* As4Br3P3, neutral As vacancy (V_As) (next to 1 As and 4 Br) in a sheet, 30-atom supercell, elemental reference states: PBE (remark: doubtful) defect formation energy 1.08 eV